First-principles data

Within HSE06, the (10-10) surface of CsIBr2 in R-3m (11.1 Å film) is found to have a conduction band minimum below the vacuum level of 3.58 eV.
A Hf(Ti) center in tetragonal TiPtNiZn in I-4m2 (1 out of 8) was studied in HSE06, where its density of electronic states g(E) within roughly 0.4 eV on either side of the Fermi level equals 0.240 states/eV per atom.
The (001) surface of InGa2AlSe6 in C2/c (13.0 Å film) was studied in mBEEF (remark: doubtful: it includes the strain energy of another functional's geometry), where its surface energy per unit area equals 0.19 J/m^2.
Within r²SCAN, a neutral V(Cs) center in orthorhombic Cs2HgClBr3 in Immm (calculated in a cell of 35 atoms) is found to have a mean outward displacement of first-shell atoms from the defect site of 0.105 Å and a displacement d_max of the most displaced host atom of 0.205 Å.